Simulation summary

Formula  Case  Theory  Remark  Defect formation energy ΔHD,q (q = +1, EF = EV) [eV]  Defect formation energy E^f for a mid-gap Fermi level [eV]
tetragonal perovskite barium titanate  K in an interstitial position, dopant-favourable growth limit, μ_K − μ_K(elemental) = 0 eV  r2SCAN with HSE06 band edges  the perfect host is probably unstable at 0 K; a lower state may be missing; not checked against measurements  3.13  4.78